DFT results

According to optB88-vdW//rev-vdW-DF2, the reaction (CH3)2NNH2* → CH3N(CH2)NH2* + H* on Mo(110) precovered with 8.0 Cl per nm² (1.12 nm² cell) (remark: the same calculation in rev-vdW-DF2 missed its lab check on clean surfaces' barriers; the layer rearranges into a higher form than its reference, and a lower one may exist; the barrier may be too high, as the path starts above the reactants' lowest state) has an energy barrier for the surface reaction from the adsorbed initial state of 1.12 eV.
At the r2SCAN+rVV10//rev-vdW-DF2 level, *SiH<sub>3</sub>CH<sub>3</sub> decomposition to *CH<sub>3</sub> + *SiH<sub>3</sub> over the Si-terminated (10-12) facet of TaSi<sub>2</sub> already covered by 6.5 I adatoms per nm² (in-plane cell area 1.53 nm²) (remark: the same calculation in rev-vdW-DF2 missed its lab check on clean surfaces' barriers; the surface itself rearranges; an adsorbed state may be short-lived; the barrier may be far too high, as the path may not begin at the reactant's lowest pose; the search may have missed a lower arrangement of the layer; only an estimate, as no saddle converged) shows an energy barrier for the surface reaction from the adsorbed initial state of 1.88 eV.
According to RPBE//rev-vdW-DF2, SiH(CH<sub>3</sub>)<sub>3</sub>(ads) → Si(CH<sub>3</sub>)<sub>3</sub>(ads) + H(ads) on Ru(0001) at a Cl precoverage of 5.9 nm⁻² (in-plane cell area 1.02 nm²) (remark: the reactant is unbound in this method, so this means little) has an energy barrier for the surface reaction from the adsorbed initial state of 0.69 eV.
According to optB88-vdW//rev-vdW-DF2, dissociation of adsorbed Cu(hfac)(cod) into adsorbed Cu(cyclo[CCH<sub>2</sub>CH<sub>2</sub>CHCHCH<sub>2</sub>CH<sub>2</sub>CH])(hfac) and adsorbed H on Al-terminated θ-CuAl<sub>2</sub>(001) carrying 3.8 preadsorbed CH<sub>3</sub> per nm² (1.83 nm² cell, cod: 1,5-cyclooctadiene, hfac: hexafluoroacetylacetonate) (remark: the same calculation in rev-vdW-DF2 missed its lab check on clean surfaces' barriers; the surface itself rearranges; a bond is so stretched that an adsorbate may be little more than its pieces; an adsorbed state may be short-lived; it may split as it lands; the search may have missed a lower arrangement of the layer; the barrier may be too low, as DFT didn't follow the whole path) has an energy barrier for the surface reaction from the adsorbed initial state of 1.40 eV.